DFT results

HISS predicts that Ti2V3Mn [R-3m] has a lowest zone-centre optic mode frequency (negative when imaginary) of 177.1 cm-1.